First-principles data

- Ni2GeSi in No. 31, biaxial ε_∥ = -2%, (010) plane: DFT (PBEsol) average volume per atom 12.3 Å3/atom